First-principles data

WSe₂ [P6̄m2, No. 187], +5.4% shear strain between [11-20] and [1-100]; DFT (LDA) (remark: doubtful); CBM effective mass 0.54 m_0
TiO₂ [Pnma, No. 62]; DFT-PBEsol; CBM effective mass 2.17 m_0; vs experiment: TiO2 (anatase, I41/amd): electron mass 1 m_e (approximate)
Sc₂BiSbO₈ [Cmmm, No. 65]; DFT-r2SCAN; CBM effective mass 0.31 m_0
Mg₂ZrPbO₆ [R3, No. 146]; DFT-PBEsol; CBM effective mass 0.51 m_0
Ca₂NbN₃ [C2/c, No. 15], -3% biaxial strain in the (010) plane, other dimensions held; DFT-r2SCAN; CBM effective mass 0.90 m_0
Ba₃ZrTi₂O₉ [Pmm2, No. 25], at 3 GPa; DFT-PBEsol; CBM effective mass 0.71 m_0
Cd₅ZnS₂Te₄ [Cm, No. 8]; BEEF-vdW; CBM effective mass 0.08 m_0
Pb₃MgSe₄ [R3̄m, No. 166]; TASK; CBM effective mass 0.27 m_0
Mg₂HgZnTe₄ [Pm, No. 6]; DFT-r2SCAN; CBM effective mass 0.10 m_0
Ba₂WO₅ [Pnma, No. 62], +1.5% shear strain between [001] and [100]; DFT-PBEsol (remark: doubtful); CBM effective mass 1.17 m_0
Cs5CoSO2 [P4/mmm]; DFT-PBEsol (remark: doubtful); CBM effective mass 0.62 m_0
CTe₂ [P4₂/mnm, No. 136]; TASK (remark: doubtful); CBM effective mass 1.06 m_0